{"formula": "orthorhombic HfSi2 (hafnium disilicide)", "sg": "#63", "case": "C49 structure, axes c < a < b, in shear on (010) along [001], other stresses relaxed", "xc": "r2SCAN meta-GGA", "remark": "this method missed its lab check", "ideal shear strength (first maximum of the true stress) [GPa]": 15.5, "theoretical shear strength normalised by the shear modulus": 0.138}